Computed values

Within r2SCAN+U, Cr2O6SnSr (R3) is found to have a root mean square atomic displacement (O, ∥ c, 298 K) of 0.075 Å and an rms thermal displacement of O atoms normal to the c axis at 298 K of 0.070 Å.
B6Ba2O12Pb (R-3c) was studied in r²SCAN, where its root mean square atomic displacement (O, ∥ c, 298 K) equals 0.183 Å and its rms thermal displacement of O atoms normal to the c axis at 298 K equals 0.100 Å.
CaNb2O11P2 (C2/c) was studied in r²SCAN, where its rms displacement of P along the a axis at 298 K equals 0.064 Å, its rms displacement of P along the b axis at 298 K equals 0.072 Å, its root mean square atomic displacement (P, ∥ c, 298 K) equals 0.063 Å, its rms displacement of O along the a axis at 298 K equals 0.100 Å, its rms displacement of O along the b axis at 298 K equals 0.096 Å and its root mean square atomic displacement (O, ∥ c, 298 K) equals 0.094 Å.
Within r²SCAN, Er4FNa5O16Si4 (I-4) is found to have a root mean square atomic displacement (O, ∥ c, 298 K) of 0.088 Å, an rms thermal displacement of O atoms normal to the c axis at 298 K of 0.086 Å, a root mean square atomic displacement (F, ∥ c, 298 K) of 0.111 Å and an rms thermal displacement of F atoms normal to the c axis at 298 K of 0.092 Å.
Ge3O4 (P4_2/mbc) was studied in r²SCAN, where its root mean square atomic displacement (Ge, ∥ c, 298 K) equals 0.080 Å, its rms thermal displacement of Ge atoms normal to the c axis at 298 K equals 0.085 Å, its root mean square atomic displacement (O, ∥ c, 298 K) equals 0.073 Å and its rms thermal displacement of O atoms normal to the c axis at 298 K equals 0.095 Å.
In2(N2H6)F8·2H2O (P-1) was studied in r2SCAN+rVV10, where its rms displacement of N along the a axis at 298 K equals 0.124 Å, its rms displacement of N along the b axis at 298 K equals 0.114 Å, its root mean square atomic displacement (N, ∥ c, 298 K) equals 0.120 Å, its rms displacement of H along the a axis at 298 K equals 0.167 Å, its rms displacement of H along the b axis at 298 K equals 0.169 Å and its root mean square atomic displacement (H, ∥ c, 298 K) equals 0.184 Å.
Within r²SCAN, BCuO2 (I-42d) is found to have a root mean square atomic displacement (Cu, ∥ c, 298 K) of 0.115 Å, an rms thermal displacement of Cu atoms normal to the c axis at 298 K of 0.093 Å, a root mean square atomic displacement (B, ∥ c, 298 K) of 0.065 Å, an rms thermal displacement of B atoms normal to the c axis at 298 K of 0.064 Å, a root mean square atomic displacement (O, ∥ c, 298 K) of 0.073 Å and an rms thermal displacement of O atoms normal to the c axis at 298 K of 0.067 Å.
Within r2SCAN+rVV10, GeSr4Te5 (I4) is found to have a root mean square atomic displacement (Sr, ∥ c, 298 K) of 0.116 Å, an rms thermal displacement of Sr atoms normal to the c axis at 298 K of 0.115 Å, a root mean square atomic displacement (Ge, ∥ c, 298 K) of 0.135 Å, an rms thermal displacement of Ge atoms normal to the c axis at 298 K of 0.202 Å, a root mean square atomic displacement (Te, ∥ c, 298 K) of 0.115 Å and an rms thermal displacement of Te atoms normal to the c axis at 298 K of 0.115 Å.
S3Sb8Se9 (P-1) was studied in r2SCAN+rVV10, where its rms displacement of S along the a axis at 298 K equals 0.117 Å, its rms displacement of S along the b axis at 298 K equals 0.131 Å and its root mean square atomic displacement (S, ∥ c, 298 K) equals 0.130 Å.
Within r2SCAN+rVV10, BiInTe (Pnma) is found to have an rms displacement of Te along the a axis at 298 K of 0.122 Å, an rms displacement of Te along the b axis at 298 K of 0.118 Å and a root mean square atomic displacement (Te, ∥ c, 298 K) of 0.137 Å.
Within r²SCAN, As4SiSnZn2 (I-42m) is found to have a root mean square atomic displacement (As, ∥ c, 298 K) of 0.087 Å and an rms thermal displacement of As atoms normal to the c axis at 298 K of 0.090 Å.
Within r²SCAN, Li2C2O4 (dilithium oxalate) (P2_1/c) is found to have an rms displacement of Li along the a axis at 298 K of 0.182 Å, an rms displacement of Li along the b axis at 298 K of 0.133 Å, a root mean square atomic displacement (Li, ∥ c, 298 K) of 0.120 Å, an rms displacement of C along the a axis at 298 K of 0.112 Å, an rms displacement of C along the b axis at 298 K of 0.096 Å and a root mean square atomic displacement (C, ∥ c, 298 K) of 0.094 Å.
Cr(SeO3)F (P-1) was studied in r2SCAN+U, where its rms displacement of Cr along the a axis at 298 K equals 0.061 Å, its rms displacement of Cr along the b axis at 298 K equals 0.064 Å, its root mean square atomic displacement (Cr, ∥ c, 298 K) equals 0.063 Å, its rms displacement of Se along the a axis at 298 K equals 0.077 Å, its rms displacement of Se along the b axis at 298 K equals 0.067 Å and its root mean square atomic displacement (Se, ∥ c, 298 K) equals 0.071 Å.
Y7ScO12 (C2/c) was studied in r²SCAN, where its rms displacement of O along the a axis at 298 K equals 0.074 Å, its rms displacement of O along the b axis at 298 K equals 0.074 Å and its root mean square atomic displacement (O, ∥ c, 298 K) equals 0.074 Å.
CaS8Si2Y2 (Cc) was studied in r²SCAN, where its rms displacement of Si along the a axis at 298 K equals 0.110 Å, its rms displacement of Si along the b axis at 298 K equals 0.107 Å, its root mean square atomic displacement (Si, ∥ c, 298 K) equals 0.108 Å, its rms displacement of S along the a axis at 298 K equals 0.121 Å, its rms displacement of S along the b axis at 298 K equals 0.120 Å and its root mean square atomic displacement (S, ∥ c, 298 K) equals 0.122 Å.
Within r2SCAN+U, Cs2F6MnNa (I4/mmm) is found to have a root mean square atomic displacement (Cs, ∥ c, 298 K) of 0.113 Å, an rms thermal displacement of Cs atoms normal to the c axis at 298 K of 0.113 Å, a root mean square atomic displacement (Na, ∥ c, 298 K) of 0.111 Å, an rms thermal displacement of Na atoms normal to the c axis at 298 K of 0.144 Å, a root mean square atomic displacement (Mn, ∥ c, 298 K) of 0.091 Å and an rms thermal displacement of Mn atoms normal to the c axis at 298 K of 0.094 Å.
CsFeF3 (C2/c) was studied in r2SCAN+U, where its rms displacement of Cs along the a axis at 298 K equals 0.110 Å, its rms displacement of Cs along the b axis at 298 K equals 0.109 Å, its root mean square atomic displacement (Cs, ∥ c, 298 K) equals 0.114 Å, its rms displacement of Fe along the a axis at 298 K equals 0.090 Å, its rms displacement of Fe along the b axis at 298 K equals 0.090 Å and its root mean square atomic displacement (Fe, ∥ c, 298 K) equals 0.087 Å.
TiNiSi-type CoMnSi was studied in r²SCAN, where its rms displacement of Si along the a axis at 298 K equals 0.071 Å, its rms displacement of Si along the b axis at 298 K equals 0.061 Å and its root mean square atomic displacement (Si, ∥ c, 298 K) equals 0.069 Å.
Within r²SCAN, NaNd2OsO6 (P21/c) is found to have an rms displacement of Os along the a axis at 298 K of 0.059 Å, an rms displacement of Os along the b axis at 298 K of 0.057 Å, a root mean square atomic displacement (Os, ∥ c, 298 K) of 0.059 Å, an rms displacement of O along the a axis at 298 K of 0.087 Å, an rms displacement of O along the b axis at 298 K of 0.082 Å and a root mean square atomic displacement (O, ∥ c, 298 K) of 0.089 Å.
Ba2Zn2AsPO (Cm) was studied in r²SCAN, where its rms displacement of As along the a axis at 298 K equals 0.092 Å, its rms displacement of As along the b axis at 298 K equals 0.086 Å, its root mean square atomic displacement (As, ∥ c, 298 K) equals 0.093 Å, its rms displacement of P along the a axis at 298 K equals 0.093 Å, its rms displacement of P along the b axis at 298 K equals 0.087 Å and its root mean square atomic displacement (P, ∥ c, 298 K) equals 0.096 Å.
HfN2Sr (P4/nmm) was studied in r²SCAN, where its root mean square atomic displacement (Sr, ∥ c, 298 K) equals 0.079 Å, its rms thermal displacement of Sr atoms normal to the c axis at 298 K equals 0.099 Å, its root mean square atomic displacement (Hf, ∥ c, 298 K) equals 0.060 Å, its rms thermal displacement of Hf atoms normal to the c axis at 298 K equals 0.059 Å, its root mean square atomic displacement (N, ∥ c, 298 K) equals 0.093 Å and its rms thermal displacement of N atoms normal to the c axis at 298 K equals 0.091 Å.
Within r²SCAN, La2Cu2O2SeS (P4mm) is found to have a root mean square atomic displacement (La, ∥ c, 298 K) of 0.081 Å, an rms thermal displacement of La atoms normal to the c axis at 298 K of 0.072 Å, a root mean square atomic displacement (Cu, ∥ c, 298 K) of 0.131 Å, an rms thermal displacement of Cu atoms normal to the c axis at 298 K of 0.154 Å, a root mean square atomic displacement (O, ∥ c, 298 K) of 0.096 Å and an rms thermal displacement of O atoms normal to the c axis at 298 K of 0.077 Å.
Within r²SCAN, C2GdKO6 (C2/c) is found to have an rms displacement of K along the a axis at 298 K of 0.124 Å, an rms displacement of K along the b axis at 298 K of 0.130 Å, a root mean square atomic displacement (K, ∥ c, 298 K) of 0.154 Å, an rms displacement of Gd along the a axis at 298 K of 0.085 Å, an rms displacement of Gd along the b axis at 298 K of 0.078 Å and a root mean square atomic displacement (Gd, ∥ c, 298 K) of 0.090 Å.
Within r2SCAN+rVV10, AgAsIn2Se2 (I-4m2) is found to have a root mean square atomic displacement (Ag, ∥ c, 298 K) of 0.218 Å, an rms thermal displacement of Ag atoms normal to the c axis at 298 K of 0.212 Å, a root mean square atomic displacement (In, ∥ c, 298 K) of 0.129 Å, an rms thermal displacement of In atoms normal to the c axis at 298 K of 0.120 Å, a root mean square atomic displacement (As, ∥ c, 298 K) of 0.119 Å and an rms thermal displacement of As atoms normal to the c axis at 298 K of 0.111 Å.
Within r2SCAN+U, LiLa2MoO6 (P21/c) is found to have an rms displacement of Mo along the a axis at 298 K of 0.066 Å, an rms displacement of Mo along the b axis at 298 K of 0.072 Å, a root mean square atomic displacement (Mo, ∥ c, 298 K) of 0.068 Å, an rms displacement of O along the a axis at 298 K of 0.091 Å, an rms displacement of O along the b axis at 298 K of 0.093 Å and a root mean square atomic displacement (O, ∥ c, 298 K) of 0.092 Å.
Within r2SCAN+rVV10, ClCuH3O3Zn (P2_1/m) is found to have an rms displacement of O along the a axis at 298 K of 0.096 Å, an rms displacement of O along the b axis at 298 K of 0.097 Å, a root mean square atomic displacement (O, ∥ c, 298 K) of 0.114 Å, an rms displacement of H along the a axis at 298 K of 0.185 Å, an rms displacement of H along the b axis at 298 K of 0.187 Å and a root mean square atomic displacement (H, ∥ c, 298 K) of 0.132 Å.
Co5Al4Si (P4/mmm) was studied in r²SCAN, where its root mean square atomic displacement (Co, ∥ c, 298 K) equals 0.061 Å, its rms thermal displacement of Co atoms normal to the c axis at 298 K equals 0.059 Å, its root mean square atomic displacement (Al, ∥ c, 298 K) equals 0.062 Å, its rms thermal displacement of Al atoms normal to the c axis at 298 K equals 0.061 Å, its root mean square atomic displacement (Si, ∥ c, 298 K) equals 0.064 Å and its rms thermal displacement of Si atoms normal to the c axis at 298 K equals 0.063 Å.
Within r²SCAN, O2Pb2SeSr (P2_1/m) is found to have an rms displacement of O along the a axis at 298 K of 0.125 Å, an rms displacement of O along the b axis at 298 K of 0.095 Å, a root mean square atomic displacement (O, ∥ c, 298 K) of 0.122 Å, an rms displacement of Se along the a axis at 298 K of 0.130 Å, an rms displacement of Se along the b axis at 298 K of 0.173 Å and a root mean square atomic displacement (Se, ∥ c, 298 K) of 0.162 Å.
Within r2SCAN+U, CaO7V3 (Pnma) is found to have an rms displacement of Ca along the a axis at 298 K of 0.088 Å, an rms displacement of Ca along the b axis at 298 K of 0.082 Å, a root mean square atomic displacement (Ca, ∥ c, 298 K) of 0.093 Å, an rms displacement of V along the a axis at 298 K of 0.088 Å, an rms displacement of V along the b axis at 298 K of 0.064 Å and a root mean square atomic displacement (V, ∥ c, 298 K) of 0.067 Å.
Within r2SCAN+rVV10, AgScSe4Zr (Imma) is found to have an rms displacement of Zr along the a axis at 298 K of 0.106 Å, an rms displacement of Zr along the b axis at 298 K of 0.128 Å, a root mean square atomic displacement (Zr, ∥ c, 298 K) of 0.110 Å, an rms displacement of Se along the a axis at 298 K of 0.105 Å, an rms displacement of Se along the b axis at 298 K of 0.110 Å and a root mean square atomic displacement (Se, ∥ c, 298 K) of 0.104 Å.
Within r2SCAN+U, DyFeO3 (dysprosium ferrite) (Pnma) is found to have an rms displacement of Dy along the a axis at 298 K of 0.061 Å, an rms displacement of Dy along the b axis at 298 K of 0.071 Å, a root mean square atomic displacement (Dy, ∥ c, 298 K) of 0.069 Å, an rms displacement of Fe along the a axis at 298 K of 0.063 Å, an rms displacement of Fe along the b axis at 298 K of 0.061 Å and a root mean square atomic displacement (Fe, ∥ c, 298 K) of 0.063 Å.
Within r2SCAN+rVV10, Mg3MnTe4 (Pmn2_1) is found to have an rms displacement of Mg along the a axis at 298 K of 0.143 Å, an rms displacement of Mg along the b axis at 298 K of 0.144 Å, a root mean square atomic displacement (Mg, ∥ c, 298 K) of 0.147 Å, an rms displacement of Mn along the a axis at 298 K of 0.141 Å, an rms displacement of Mn along the b axis at 298 K of 0.140 Å and a root mean square atomic displacement (Mn, ∥ c, 298 K) of 0.143 Å.